Crystal & Space group & System & Functional & Remark & Result \\
\hline
Ba$_{2}$La$_{4}$As$_{3}$N$_{2}$ & I4/mmm, no. 139 & - & PET-MAD-S 1.6 (machine-learned potential) & - & ΔE$_{f}$ -1.5 eV/atom \\
lead oxide PbO$_{2}$ & Pnnm, no. 58 & (010) surface, t$_{film}$ = 12.5 Å & HSE06 & - & E$_{vac}$ − E$_{VBM}$ 8.5 eV \\
double perovskite Ba$_{2}$HoNbO$_{6}$ & - & - & r²SCAN & - & calculated widest DOS gap near the Fermi level E$_{F}$ 2.673 eV; calculated HOMO-LUMO gap 2.673 eV \\
YbPdPb & P-62m & (10-10) surface, 13.5 Å film & HSE06 & doubtful & density of states within about 0.2 eV of the Fermi energy 0.415 states/eV per atom \\
intermetallic TaNb$_{5}$Mo$_{6}$ & Immm, no. 71 & (001) surface, t$_{film}$ = 20.3 Å & r²SCAN & - & calculated band gap E$_{g}$ 0.0 eV \\
CaPb4S5 & I4/m & neutral S vacancy (next to 2 Ca and 4 Pb), 40-atom cell & HSE06 & - & calculated widest DOS gap near the Fermi level E$_{F}$ 0.847 eV; calculated HOMO-LUMO gap 0.847 eV \\
platinum antimonide Pt$_{3}$Sb$_{2}$ & Ibam, no. 72 & (110) surface, t$_{film}$ = 11.1 Å & PBEsol & - & density of states within about 0.2 eV of the Fermi energy 0.469 states/eV per atom \\
CoSb$_{2}$O$_{3}$Br$_{2}$ & - & Pb incorporated on the Sb sublattice (PbSb) in a sheet, doped with 12.5% lead & vdW-DF2 & not the ground state & total spin magnetic moment of the cell 13 μB; max. atomic spin moment m$_{s}$ 2.586 μB \\
Mn6FeGaN2 & Fm-3m & neutral Ga-on-Fe antisite, 40-atom cell, from the pure elements & r²SCAN & - & energy of formation -0.9 eV \\
Mg$_{3}$S$_{2}$Se & Cc, no. 9 & neutral Se-on-S antisite (SeS) (site 2 of 2), 72 atoms per supercell, pure elements as reference & r²SCAN & - & energy of formation 0.4 eV \\
zircon-type BiVO$_{4}$ & - & Er incorporated on the Bi sublattice (Er$_{\mathrm{Bi}}$), site fraction 1/6 & DD-RSH-CAM & doubtful & calculated widest DOS gap near the Fermi level E$_{F}$ 4.519 eV \\
intermetallic Sc$_{6}$MnGa$_{5}$ & Immm, no. 71 & (001) surface, t$_{film}$ = 20.8 Å & r²SCAN & - & density of states within about 0.2 eV of the Fermi energy 0.372 states/eV per atom \\
strontium gold phosphide SrAuP & P2$_{1}$3, no. 198 & (001) surface, t$_{film}$ = 13.1 Å & HSE06 & - & calculated minimum direct band gap 1.039 eV \\
intermetallic YScPt$_{4}$Al$_{2}$ & P-6m2, no. 187 & neutral Al vacancy defect (VAl), 32 atoms/cell & SG4 & - & density of states within about 0.4 eV of the Fermi energy 0.493 states/eV per atom \\
yttrium scandium silver sulfide Y$_{2}$ScAg$_{3}$S$_{6}$ & P31m, no. 157 & - & r²SCAN & - & calculated band gap E$_{g}$ 2.2 eV \\
intermetallic HfAgZn & P-6m2, no. 187 & (11-20) surface, t$_{film}$ = 9.0 Å & r²SCAN & - & work function 4.5 eV \\
Tl2O6BrCl & R3m & - & BEEF-vdW & - & bulk elastic modulus 12 GPa \\
Rh2NiIn3 & P-3m1 & (10-10) surface, 11.6 Å film & HSE12s & - & work function 4.2 eV \\
orthorhombic CuGeO$_{3}$ & - & - & MS-PBEl & not the ground state & max. atomic spin moment m$_{s}$ 0.017 μB \\
lithium barium phosphide LiBaP & P-6m2, no. 187 & neutral Li vacancy defect (VLi), 54 atoms/cell & PBEsol & doubtful & total spin magnetic moment of the cell 0.235 μB; max. atomic spin moment m$_{s}$ 0.032 μB \\
CsPO$_{2}$H$_{2}$ & Pnma, no. 62 & N incorporated on the P sublattice (NP), site fraction 1/8 & HSE06 & - & calculated widest DOS gap near the Fermi level E$_{F}$ 5.430 eV; calculated HOMO-LUMO gap 5.430 eV \\
La$_{2}$Ni$_{4}$Sb$_{2}$CN & C2/m, no. 12 & - & MACE-MPA-0 (machine-learned potential) & - & bulk elastic modulus 96 GPa \\
ZnGa2SnN4 & Pmm2 & V substituting for Sn, 1 in 4 & HSE06 & - & calculated HOMO-LUMO gap 1.328 eV; total spin magnetic moment of the cell 1 μB; max. atomic spin moment m$_{s}$ 0.844 μB \\
strontium scandium zirconium oxide Sr$_{2}$ScZrO$_{6}$ & P2$_{1}$/c, no. 14 & neutral Zr vacancy defect (VZr), 40 atoms/cell & HSE06 & - & density of states within about 0.4 eV of the Fermi energy 0.683 states/eV per atom \\
intermetallic MgPt$_{12}$Ga$_{3}$ & P4/mmm, no. 123 & neutral Ga vacancy defect (VGa) (site 1 of 2), 32 atoms per supercell, pure elements as reference & SOGGA & doubtful: it includes the strain energy of another functional's geometry & energy of formation 3.3 eV \\
ordered ZnSn$_{0.5}$Si$_{0.5}$N$_{2}$ & I-4, no. 82 & neutral Sn vacancy defect (VSn), 40 atoms/cell & BLYP+D3 & doubtful: the run may have ended in a false, metastable or unconverged electronic or spin state & total spin magnetic moment of the cell 0.001 μB; max. atomic spin moment m$_{s}$ 0.001 μB \\
PtPdSi2 & P21/m & (010) surface, 5.3 Å film & PET-MAD-S 1.6 (machine-learned potential) & - & surface formation energy 1.5 J/m² \\
BaRhZn2 & R3m & Co substituting for Rh, 1 in 8 & r²SCAN & - & lattice parameter a 4.373 Å; c-axis lattice parameter 16.98 Å; average distance from the dopant site to its 6 nearest neighbors 2.500 Å; per-atom volume change ΔV/V$_{0}$ -0.763 % \\
intermetallic Sc$_{3}$Pt$_{2}$Al & Immm, no. 71 & (100) surface, t$_{film}$ = 7.1 Å & PBEsol & - & calculated band gap E$_{g}$ 0.0 eV \\
intermetallic V$_{5}$Ru$_{6}$Zn & Cmmm, no. 65 & - & r²SCAN & - & ΔE$_{f}$ -0.3 eV/atom \\
intermetallic Mn$_{2}$Fe$_{3}$Ni$_{2}$ & C2/m, no. 12 & (100) surface, t$_{film}$ = 9.9 Å & PBEsol & not the ground state; doubtful & surface formation energy 3.1 J/m² \\
Sb$_{2}$CrS$_{6}$ & C2/m, no. 12 & - & PBEsol+DMFT & - & largest paramagnetic-state d-shell local moment at long times 2.869 μB; max. instantaneous d moment 3.153 μB \\